DFT results

## Ni5In2Sn in No. 139
PBEsol results
E_form: -0.09 eV atom⁻¹

## Mn2Fe3Pt2Ni in No. 25
SevenNet-l3i5 (machine-learned potential) results
remark: not the ground state
E_form: -0.10 eV atom⁻¹

## In6NSb5 in No. 25
PBEsol results
E_form: 0.05 eV atom⁻¹

## Ti3Pt3Si2Ge in No. 174
PBEsol results
E_form: -0.97 eV atom⁻¹

## In2AlSe4 in No. 82
PBEsol results
E_form: -0.52 eV atom⁻¹

## Ag8Cd in No. 139
PBEsol results
E_form: -0.03 eV atom⁻¹

## PbZn3Se2Te2 in No. 25
WC results
remark: doubtful: it includes the strain energy of another functional's geometry
E_form: -0.39 eV atom⁻¹

## NiCo in Pm-3m
SCAN+rVV10 results
E_form: 0.05 eV atom⁻¹

## Fe2PtPdNi4 in No. 123
MACE-MPA-0 (machine-learned potential) results
E_form: -0.11 eV atom⁻¹

## Ca2Sn2SeS3 in No. 139
r²SCAN results
E_form: -1.41 eV atom⁻¹

## Pb4N2HCl in No. 166
PET-OMAD-S (machine-learned potential) results
E_form: 0.20 eV atom⁻¹

## TiNi3SiGe in P-6m2
PBEsol results
E_form: -0.32 eV atom⁻¹